Calculated properties

According to revPBE, orthorhombic Sc$_6$AlIn$_3$N$_{10}$ (space group Amm2) (remark: doubtful: it includes the strain energy of another functional's geometry) has an enthalpy of formation of -0.95 eV/atom.
According to PBE, neutral In on the Al site (In$_{Al}$) (next to 4 Al, 4 In and 4 Zr) in tetragonal ordered ZrIn$_{1.5}$Al$_{1.5}$ (space group P$\bar{4}$m2) (simulation box of 32 atoms) has a mean outward relaxation of the nearest neighbours around the defect of 0.055 angstrom and a maximum change in position of a host atom of 0.070 angstrom.
According to r2SCAN, the (010) surface of CoPd2Ni3 (space group Amm2) (7.5 Å film) has an electronic density of states near the Fermi level (within about 0.2 eV) of 1.072 states/eV per atom, a spin polarization near E$_F$ of -81.97 % and a largest on-site spin moment of 2.181 μ_B.
According to r2SCAN+D3(BJ), a neutral Se vacancy defect (Vac$_{Se}$) (site 4 of 4) in monoclinic WMo$_3$S$_4$Se$_4$ (space group Cm) (24-atom cell, chemical potentials of the pure elements) (remark: doubtful: it includes the strain energy of another functional's geometry) has an E$_f$ of 3.05 eV.
According to PBE, HfZrC2 (space group R-3m) (remark: doubtful: it includes the strain energy of another functional's geometry) has an enthalpy of formation of -0.99 eV/atom.
When bulk InSe (rhombohedral, R3m) is measured, the smallest direct gap is 1.35 eV. At the HSE06 level, a freestanding sheet of 3R-InSe (2-layer) shows a calculated E$_g$ (direct) of 1.815 eV.
According to HSE06, monoclinic ordered In$_{0.8}$Al$_{0.2}$Sb (space group Cm) has a calculated electronic band gap of 0.64 eV.
At the PBE level, a (10-10) film of MgCd2Zn3O6 (about 10 Å thick ({11-20} on the underlying hexagonal axes), with Ge for the outermost Cd) shows an ionization potential of 5.63 eV.
At the HSE06 level, monoclinic AlIn$_2$P$_2$As (space group Cm) (remark: doubtful: it includes the strain energy of another functional's geometry) shows an energy of mixing ΔE$_{mix}$ (reference states: In$_3$P$_2$As and Al$_3$P$_2$As, both in space group Cm) of 11.86 meV/atom.
According to PW91, the (11-20) surface of wurtzite InN (space group P63mc) (3.6 Å film) has an ionization potential of 5.53 eV.
At the PET-MAD-S 1.6 (machine-learned potential) level, monoclinic Hf$_2$TiVSi$_8$ (space group Cm) shows an enthalpy of formation of -0.46 eV/atom.
According to PBE+D3(BJ), a freestanding sheet of monoclinic BiIn$_2$SbTe$_6$ (space group Cm) (1L nanosheet) (remark: doubtful) has an E$_{vac}$ − E$_{CBM}$ of 4.97 eV.
According to PBEsol, hexagonal ZnAg$_3$ (space group P6$_3$/mmc) (remark: doubtful) has an electronic density of states near the Fermi level (within about 0.4 eV) of 0.252 states/eV per atom.
According to PBE, a film with its surfaces parallel to the (101) planes of NiFe (around 10 Å thick, {111} surface in the parent cubic setting) has a total magnetic moment per atom of 1.64 μB per atom.
According to r2SCAN, the (010) face of monoclinic NbW$_2$Mo$_2$ (space group Cm) (6.8 Å thick) (remark: doubtful: it includes the strain energy of another functional's geometry) has a surface energy of 3.23 J/m2.
At the PBE level, the (10$\bar{1}$0) face of hexagonal FeSb (space group P6$_3$/mmc) (3.4 Å thick) (remark: doubtful: it includes the strain energy of another functional's geometry) shows a surface energy of 0.94 J/m2.
At the PBE+D3(BJ) level, a neutral Se vacancy defect (Vac$_{Se}$) (site 2 of 5) in a sheet of Sn$_3$SSe$_5$ (27-atom cell, chemical potentials of the pure elements) (remark: doubtful: it includes the strain energy of another functional's geometry) shows an E$_f$ of 1.42 eV.
At the PBE level, the (101) face of tetragonal TlSe (space group I4/mcm) (7.8 Å thick) (remark: doubtful: it includes the strain energy of another functional's geometry) shows a surface energy of 0.31 J/m2.
In experiments on Ag (Fm-3m), the bulk modulus is 102 GPa. According to PBE, Ag (space group Fm-3m) has a bulk modulus K of 97 GPa.
At the rev-vdW-DF2 level, the (001) face of TiN (10.4 Å thick) (remark: doubtful: it includes the strain energy of another functional's geometry) shows a surface energy of 1.56 J/m2.
At the BLYP level, Nb-site Ta (Ta$_{Nb}$) (site 2 of 2) in hexagonal NbSiC$_2$ (space group P6$_3$mc) (8.33% Ta doping) shows an electronic density of states near the Fermi level (within about 0.4 eV) of 0.418 states/eV per atom.
At the PBE level, the (100) face of tetragonal TiTaO$_4$ (space group I$\bar{4}$m2) (7.9 Å thick) shows a ⟨d$_{NN}$⟩ of 1.914 angstrom, a vertical distance between the film's topmost and bottommost nuclei of 6.308 angstrom and a closest atom–atom distance of 1.852 angstrom.
Measurements on TiO2 (anatase, I41/amd) find an electron mass of 1 m_e (approximate). According to PBE, tetragonal TiO$_2$ (space group P4$_2$/nmc) has a CBM effective mass of 0.71 m_0.
According to PBE, orthorhombic ordered Ti$_{0.5}$Zr$_{0.5}$ (space group Pmmn) has an electronic density of states near the Fermi level (within about 0.2 eV) of 1.122 states/eV per atom and a ⟨v$_F$⟩ of 2.562 10⁵ m/s.